According to DFT (PBEsol), a sheet of ordered W0.5Mo0.5Se2 (+2.25% uniaxial strain along the shortest lattice vector) has a calculated energy band gap of 1.49 eV.

At the SevenNet-0 (machine-learned potential) level, monoclinic ordered Sn0.5Si0.5O2 (C2) shows an average volume per atom of 19.2 Å³/atom.

At the DFT (r2SCAN) level, cubic Ag2KInF6 (Fm-3m) shows an average volume per atom of 17.6 Å³/atom.

At the r²SCAN+D3(BJ)-ATM level, rhombohedral BaSrTi2O6 (R3m) (remark: without LO-TO splitting) shows a highest-frequency Γ mode without LO–TO splitting of 811 cm⁻¹.